## clean Ir(111), band of the skeletal bend at CH bonded to two C and Ru (the lower in wavenumber of 2 such; 3 modes per cell) at the reacting site after the step Ru(EtCp)2 → C14H17Ru* + H* (Ru(EtCp)2 dissociates at a C-H bond of an ethyl's CH3), A_cell = 1.0 nm²
r2SCAN+rVV10 results
remark: the product may have lower forms
participation of the named motion in the band: 37 %

## hydroxyl-covered monoclinic ZrO2(001) with 7.5 bridged OH groups per nm², band of the O-H stretch of OH bonded to two Zr (4 modes per cell) at the reacting site before the step O-H* + HfCl4 → O-HfCl3* + HCl, A_cell = 1.1 nm²
GGA-PBEsol results
avg. bond length (stretching bonds): 0.972 angstrom

## single cesium adatom on suspended monolayer PtS2 (1T polytype) without defects
HSE06+rVV10 on r2SCAN+rVV10 geometries results
remark: the same calculation in r2SCAN+rVV10 missed its lab check
Eb at the lowest-energy site, relative to the free atom (positive = bound): 2.31 eV
ETS (through-sheet penetration, free atom = 0): 6.11 eV

## regular O atom near the interface of amorphous SiO2 on rutile SnO2(101), 3.7 Å into the amorphous SiO2 from interface 1, total charge +1, reaction: O-H → H on another O, sought towards the channel's middle
r2SCAN + transition-state theory with a kT/h prefactor results
remark: one path at one site in one model; a higher saddle may be missing; the reactants have a lower arrangement; not checked against measurements
log10(kf/s⁻¹) with zero-point energy correction at 125 °C: 6.1
log10(kf/s⁻¹) with zero-point energy correction at 400 °C: 9.1

## amorphous In-Ga-Zn oxide (In:Ga:Zn = 3:2:1), metal atom (of those within 4 Å) whose 1s level changes most at an O vacancy (charge +2)
HSE06 on r2SCAN geometries results
remark: such values missed their lab check; a learned potential made the glass; most sites include a lasting rearrangement of the glass
absolute ⁶⁷Zn C_Q (mean of 9 sites where that metal is Zn): 40.1 MHz
⁶⁷Zn NMR quadrupolar coupling magnitude abs(C_Q), lowest of 9 Zn sites: 19.5 MHz
max abs(C_Q) of ⁶⁷Zn over 9 sites where the atom is Zn: 50.1 MHz
1σ spread in the magnitude of C_Q(⁶⁷Zn) across 9 Zn sites: 11.8 MHz
size of the quadrupole coupling C_Q of ⁶⁷Zn, mean over the 4 sites where it's bonded to 3 O: 48.4 MHz
size of the quadrupole coupling C_Q of ⁶⁷Zn, mean over the 4 sites where it's bonded to 4 O: 36.9 MHz

## SiH2I2 adsorbed on Co/Si-terminated CoSi(100) precovered with 8.5 Cl per nm², 1.17 nm² cell
rev-vdW-DF2 results
remark: the surface itself rearranges; it may split as it lands
q_Bader(ads): 0.04 e
ΔΦ_ads: -0.08 eV
harmonic ν_max of the adsorbate: 2198 cm-1

## reaction W((CH3)3CN)2(N(CH3)2)2(g) + BH3(g) → W(s) + BH2N(CH3)2(g) + HN(CH3)2(g) + 3 C2H4(g) + 2 HCN(g) + 2 H2(g)
r2SCAN+rVV10//rev-vdW-DF2 results
remark: this method missed its lab check, putting depositions too far uphill
ΔEel for the reaction: 6.01 eV
reaction free energy at 200 °C with each gas at 1 bar: 0.31 eV
reaction free energy at 300 °C with each gas at 1 bar: -0.73 eV
reaction free energy at 400 °C with each gas at 1 bar: -1.76 eV

## chlorinated monoclinic HfO2(-111) (2.3 terminal Cl nm⁻², 6.9 bridging Cl nm⁻²), recoil ejection of Cl from the surface, outward normal impulse on the chlorine atom, bound to the surface via 3 hafnium neighbors and recessed 0.47 Å from the highest atom, 1.31 nm² simulation cell at 0 K
r2SCAN molecular dynamics results
remark: not checked against measurements; the fragment may still share charge with the slab where its flight was stopped
threshold recoil energy Eth: 5.84 eV
minimum recoil energy for ejection over the removal energy at frozen geometry: 1.16

## gas-phase dissociation SbH2(NEt2) → SbH2 + NEt2
B2GP-PLYP-D3(BJ)//ωB97X-D3(BJ) results
remark: not checked against measurements
BDE(0 K): 2.02 eV

## splitting of the Si–Br bond in Si(SiH3)3–Br (a cluster mimicking Si after halogen-based etching) on reaction with NH3 under aqueous conditions, 1 M etchant, 3 more waters treated explicitly, associative channel
PBE0-D3(BJ)/SMD//B3LYP-D4 results
remark: this method missed its lab check; no saddle was found, so a constrained structure stands in for it
Gibbs free energy of TS2 (Si–Br bond cleavage) relative to the separated reactants at 25 °C: 25.2 kJ mol⁻¹

## CHCC adsorbed on Al/Cu-terminated θ-CuAl2(101)
r2SCAN+rVV10//rev-vdW-DF2 results
remark: the same calculation in rev-vdW-DF2 missed its lab check; the surface itself rearranges
formation energy with CH4(g) and H2(g) as reference states: 5.36 eV

## Ir_Si in TaSi2(10-12) (Si-terminated, top-plane site), structural relaxation displaces iridium from the site
rev-vdW-DF2 results
height of Ir relative to the top atomic plane of the clean surface: 0.06 angstrom
off-site displacement of Ir: 1.38 angstrom
Ir–Si NN distance: 2.29 angstrom
Ir–Ta NN distance: 2.60 angstrom
Ir Bader charge: -1.49 e
Δr_max (host atoms): 0.37 angstrom

## amorphous indium gallium oxide with an atomic In:Ga ratio of 1:1, Ga atom (bonded to 4 O at 1.84 to 1.89 Å), no defects, quench #6
LAK on r2SCAN geometries results
remark: such values missed their lab check; a learned potential made the glass
C_Q(⁷¹Ga): 17.5 MHz

## HfO2/SiO2 (IL)/Si(110), O vacancy (charge 0; 1.5 Å into the amorphous HfO2 from the SiO2/HfO2 interface nearest the channel's upper face; nearest its centre are Hf at 1.9 Å, Hf at 2.0 Å and Hf at 2.0 Å) in a stack
PBEsol on HSE06 geometries results
remark: atoms' shifts narrowly missed their lab check; one small model of the interface
defect-induced initial-state ΔEB(Si 2p) for one atom at a distance of 3.4 Å from the defect center: 0.13 eV
defect-induced initial-state ΔEB(O 1s) for one atom at a distance of 3.6 Å from the defect center: -0.14 eV
defect-induced initial-state ΔEB(Hf 4f) for one atom at a distance of 3.8 Å from the defect center: 0.00 eV
defect-induced initial-state ΔEB(Si 2p) for one atom at a distance of 3.8 Å from the defect center: 0.13 eV
defect-induced initial-state ΔEB(O 1s) for one atom at a distance of 3.9 Å from the defect center: -0.09 eV

## HNMe2 adsorbed on Ge(100)-(2×1), with one SH and one H on each dimer, and every SH on the same side of the row, non-dissociative adsorption, θ = 0.78 nm⁻²
RPBE-D3//r2SCAN+rVV10 results
remark: not checked against measurements; at best metastable, as a reacted form is lower in r2SCAN+rVV10
E_ads (negative for stable adsorption): -0.41 eV

## the gas-phase dissociative electron attachment e⁻ + Ti(NMe2)2 → Ti(NMe2) + NMe2⁻
CCSD(T)//ωB97X-D3(BJ) results
remark: not checked against measurements; a ground state's spin is unsure
0 K thermochemical threshold energy: 3.29 eV

## silicon, substitutional Bi next to a N interstitial (Bi(Si)–N(i)), total spin moment of 0 μB in the +2 charge state and 1 μB in the +1 charge state
DD-r2SCAN results
remark: other motions may carry the capture; such barriers missed their lab check, and real ones can be far lower
Marcus activation energy for electron capture by the defect in charge state +2: 1.37 eV

## cleavage of hydrogen from surface-bound CH3CH2CH, with CH3CH2C and H both staying adsorbed, on Ni2Al3(10-11) terminated by aluminum
rev-vdW-DF2 results
remark: not checked against measurements
reaction energy for separately adsorbed reactants and products: -0.40 eV

## bare Rh(111), surface Rh atom (bonded to H and 9 Rh; level with the adsorbate-free surface's top heavy atom) beside the adsorbed product of the step SiH2Cl* → SiH2* + Cl* (earlier: SiH2Cl2 dissociates at its bond to Cl), coverage 1.01 per nm²
r2SCAN on r2SCAN+rVV10 geometries results
remark: the product may have lower forms
ground-state partial charge on Rh from Bader analysis: 0.02 e
Bader atomic charge q(Rh) in the core-hole final state, hole charge counted: -0.10 e

## 2H-tungsten diselenide, W vacancy (V(W)), total magnetic moment 2 μB for q = 0 and 3 μB for q = -1, metastable configuration at q = 0
DD-r2SCAN results
remark: the spin is unsure; the carrier changes its orbital on the way; such barriers missed their lab check, and real ones can be far lower
ΔEb for h⁺ capture (Marcus), initial charge state -1: 0.36 eV

## N_O near the a-HfO2/a-InGaZn4O7 interface, 4.0 Å into the amorphous InGaZn4O7 from interface 2, at a site bonded to 1 Ga + 2 Zn, Fermi level at the VBM of amorphous InGaZn4O7, against N2 molecules and O2 molecules
HSE results
remark: one site in one model; includes a wider rearrangement of the stack; not converged with the cell's size; not checked against measurements
E_f (q = +4): -2.43 eV

## HO2⁻-mediated Ge–Ge bond oxidation of the Ge model cluster GeH2(GeH3)–GeH3 in water, 2 additional explicit water molecules, 1 M etchant, single-step oxidation
r2SCAN-D4/SMD//B3LYP-D4 results
remark: this method missed its lab check; ωB97M-V's barriers for Ge and SiGe are far above those from measured etch rates
overall free-energy barrier ΔG‡ (25 °C, largest climb from the reactants or any earlier minimum): 78.3 kJ mol⁻¹
log₁₀(k_TST/s⁻¹) per bond (25 °C, [etchant] = 1 M): -0.9

## aqueous SiF3-NHCH3 + HF reaction (Si–N cleavage, SiCN cluster model), 1 M etchant, 3 more waters treated explicitly, associative channel
LC-ωPBE-D3(BJ)/SMD//B3LYP-D4 results
remark: this method missed its lab check; in ωB97M-V/SMD it lies below a neighboring minimum, so is no barrier from that side
Gibbs free energy change from the isolated reactants to the second transition state (involving 2 H transfers) at 25 °C: -6.9 kJ mol⁻¹

## non-crystalline Al2SiO5, reaction Al-O + NH3 → Al-NH2 + H-O of one molecule with one Al-O bond, transition-state structure, one representative bond of initial length 1.8 Å between the attacked Al (bound to 4 O) and the departing O (bound to 3 Al, at 123° and 127° to the bond)
r2SCAN+rVV10 results
remark: a learned potential made the glass; other bonds change too; the attacked bond doesn't fully break
Bader charge on the attacked Al atom: 2.51 e
partial charge (Bader) on the leaving O: -1.58 e
AIM charge on the nitrogen atom from the reactant molecule: -1.67 e
net Bader charge on the transferring H: 0.63 e